DFT results

- near-interface oxygen vacancy at Al2O3/4H-SiC(0001), Al2O3/4H-SiC interface #2 (C-face, (000-1)), 4.3 Å on the amorphous Al2O3 side, bonded to 3 Al: HISS (remark: one site in one model; a metastable level in HSE06; the same calculation in HSE06 missed its lab check) +1/0 trap level above the valence band edge of 4H-SiC 1.89 eV
- Si vacancy near the interface of SiO2 on 4H-SiC(11-20), on the 4H-SiC side, 3.8 Å from interface 2, site with 4 C nearest neighbors: HISS (remark: one site in one model; the defect moves or rebonds away from this site; the same calculation in HSE06 missed its lab check) +2/+1 trap level above the valence band edge of 4H-SiC 1.42 eV, +1/0 trap level above the valence band edge of 4H-SiC 2.35 eV, 0/-1 trap level above the valence band edge of 4H-SiC 2.00 eV